Simulation summary

Formula; Space group; Case; Functional; Remark; Result
HfTiO4 (hafnium titanate); #11; -; PBE; -; hole eff. mass (directional harmonic avg.) 1.824 mₑ
IrSi2; #225; -; WC; -; computed bandgap energy 0.0 eV
TiVGe2; #47; -; PBEsol; -; cell volume per atom 15 Å³ per atom
TiWRu2; P4/mmm; -; PET-OMAD-S (machine-learned potential); -; cell volume per atom 14 Å³ per atom
Mg4GeSiO8; #156; under uniaxial strain of -1.6% in the [0001] direction; PBEsol+D3; -; computed lowest direct bandgap 4.005 eV
Hf2FePt3; R-3m; -; LDA; doubtful: it includes the strain energy of another functional's geometry; formation energy -0.7 eV atom⁻¹
GaAlAsSb; #25; -; HSE06; doubtful: the step to a band edge, which was taken from another method's bands, may not hold here; computed bandgap energy 0.8 eV
Ti2Cr3AuGa3; #193; -; PBE; -; formation energy -0.1 eV atom⁻¹